At the PBEsol level, Mg2CdZnS4 (Cm) shows a calculated smallest direct gap of 2.104 eV.